compound & case & functional & height between the outermost atoms [Å] & mean outward shift of the defect site's first shell of neighbours [Å] & largest shift of a host atom [Å] \\
\hline
BiSb3Se2Te4 & neutral Sb_Se (next to 1 Bi and 5 Sb) in a sheet, 20 atoms per supercell & GGA-PBEsol & 7.277 & 0.041 & 0.126 \\